First-principles data

β-Si$_3$N$_4$, Ta in an interstitial position, charge +1, spin 1, about S6 symmetry, nucleus: N with 3 Si at 1.76 to 1.77 Å and 1 Ta at 2.41 Å, 2.41 Å from the atom with the most spin, mean of 6 alike by DD-PBE0 on HSE06 geometries → ¹⁴N Fermi contact hyperfine constant -0.67 MHz, dipolar hyperfine coupling T of ¹⁴N (A∥ = A$_{iso}$ + 2T) -0.17 MHz, C$_Q$(¹⁴N) -1.31 MHz, N↑ − N↓ in the atom's Voronoi cell 0.027 electrons